Calculated properties

Formula, Symmetry, Theory, ΔHf [eV/atom]
Pd4Au5Bi, C2/m, r2SCAN, -0.06
Ca2CeF8, C2/m, r2SCAN, -4.10
BaAgCrTe3, P2_1/m, r2SCAN+rVV10, -0.89
CaMnO2Br, C2/m, r2SCAN+U, -2.40
Cr6C3N, R3, r2SCAN, -0.07
ordered Zr0.5Ti1.5CS, P3m1, r2SCAN, -1.43
ScMn12, I-4m2, r2SCAN, 0.00
Rb2KPuCl6, P2_1/c, r2SCAN+U, -2.36
MgZn2Ti3O8, C2/m, r2SCAN+U, -2.79
Rb3PuO4, P2/c, r2SCAN, -2.27
Hf2NiGeSi, C2/m, r2SCAN, -0.83
Na3Ca3IO8, R-3m, r2SCAN, -2.04
Sr2Ru2Ga2C, C2/m, r2SCAN, -0.37
SrMnF5, C2/c, r2SCAN+U, -3.41
TiNbNi, Fddd, r2SCAN, -0.23
BaCaAu10, Pmmm, r2SCAN, -0.46
La2Pd4ZnGa3, P-4m2, r2SCAN, -0.83
Sc4Ni2RhGa, R-3m, r2SCAN, -0.66
UIrSi3, I4mm, r2SCAN, -0.69
La2Ni3As4, P-4m2, r2SCAN, -0.96
Sc5CoGa2, Pbam, r2SCAN, -0.45
CsK2InCl6, R3, r2SCAN+rVV10, -1.97
KPdBrF2, Cmcm, r2SCAN, -1.76
SrIrPdSn2, P4/nmm, r2SCAN, -0.65
TiV2Fe3, P4/mmm, r2SCAN, -0.12
C12H12F5NO4Ti, P-1, r2SCAN+rVV10, -0.69
Ti4NiSb2, I4/mcm, r2SCAN, -0.52
RbSnSeS2, P-1, r2SCAN+rVV10, -0.82
C24H22CuN4O4, P-1, r2SCAN+rVV10, -0.14
LaUO2(CN2), Cm, r2SCAN, -2.12
LaZrIr2Al, I-4m2, r2SCAN, -0.92
Cs2LiCrS4, Fddd, r2SCAN+rVV10, -1.17